CsKS (P4/nmm) by WC => harmonic average of the effective mass of holes over crystal directions 1.634 mₑ
Cl6 K1 Mg1 Sb1 (P312) by PBEsol+D3 => harmonic average of the effective mass of holes over crystal directions 3.242 mₑ
NaAgAl2S4 (I-4) by r2SCAN => harmonic average of the effective mass of holes over crystal directions 1.881 mₑ
ordered Rb0.5K0.5Cl (Fm-3m) by PBEsol => harmonic average of the effective mass of holes over crystal directions 1.353 mₑ, G_Hill 10.71 GPa, Hill-averaged Young's modulus 27.44 GPa, C11 47.78 GPa, C12 7.44 GPa; vs observed: Rb0.5K0.5Cl (alloy, rock salt, Fm-3m): shear modulus = 8.34 GPa (300 K, Hill average from single-crystal constants, resonance)
Ba1 Ca3 Cd1 Te5 (Cm) by r2SCAN => harmonic average of the effective mass of holes over crystal directions 0.441 mₑ, G_Hill 14.19 GPa, Hill-averaged Young's modulus 37.31 GPa, ν_H 0.315, polycrystalline longitudinal elastic wave velocity v_l 3.270 km s⁻¹
As1 P1 Sc2 Se6 Te2 (P1) by HLE16 => harmonic average of the effective mass of holes over crystal directions 0.954 mₑ
Be2 Cd1 S2 Se1 (Imm2) by vdW-DF3-opt2 (remark: doubtful) => harmonic average of the effective mass of holes over crystal directions 0.761 mₑ
Al2 Cd2 Se3 Te2 (P-3m1) by SCAN => harmonic average of the effective mass of holes over crystal directions 0.690 mₑ
Cl4 S3 Se1 Zn4 (P1) by TASK (remark: doubtful) => harmonic average of the effective mass of holes over crystal directions 1.394 mₑ
Al1 Cu1 Mg2 Se4 (I-42m) by r²SCAN+D4+SOC => harmonic average of the effective mass of holes over crystal directions 0.862 mₑ
ordered ZnSn0.5Si0.5O3 (R3) by r²SCAN+rVV10 (remark: doubtful) => harmonic average of the effective mass of holes over crystal directions 2.111 mₑ
Cu1 Ga2 Li1 Se4 (I-4) by r2SCAN => harmonic average of the effective mass of holes over crystal directions 0.467 mₑ
ordered In2S2.5Te0.5 (C2/m) by HSE06 (remark: doubtful: the gap is so narrow that the bands may be inverted) => harmonic average of the effective mass of holes over crystal directions 0.189 mₑ
Cs3AuI2 (I4/mmm) by r2SCAN => harmonic average of the effective mass of holes over crystal directions 1.387 mₑ
Ir1 Rb1 S2 (R-3m) by LDA => harmonic average of the effective mass of holes over crystal directions 0.759 mₑ
NaAlSe2 (I-42d) by r2SCAN => harmonic average of the effective mass of holes over crystal directions 0.639 mₑ
Ag1 Cu1 Fr2 O3 S1 (Cm) by PBEsol (remark: doubtful) => harmonic average of the effective mass of holes over crystal directions 2.062 mₑ
ordered FrCdBr0.5Cl2.5 (Amm2) by r2SCAN => harmonic average of the effective mass of holes over crystal directions 1.291 mₑ, maximum phonon frequency at Γ (simulation cell) 242.4 1/cm
Ag1 Ga1 Ge1 Se4 (I-4) by SCAN+rVV10 => harmonic average of the effective mass of holes over crystal directions 0.311 mₑ
N1 O3 Sr2 Ta1 (Cmcm) by PBEsol (remark: doubtful) => harmonic average of the effective mass of holes over crystal directions 0.436 mₑ
Ca3 Se2 Te1 (P-3m1) by PBEsol+D3 => harmonic average of the effective mass of holes over crystal directions 0.381 mₑ
ordered Rb0.25K0.5Na0.25Cl (P2/m) by TM => harmonic average of the effective mass of holes over crystal directions 1.557 mₑ
Na2CdGeS4 (I-42m) by vdW-DF3-opt1 => harmonic average of the effective mass of holes over crystal directions 1.107 mₑ
AlB2P2Sb (P3m1) by SCAN => harmonic average of the effective mass of holes over crystal directions 0.279 mₑ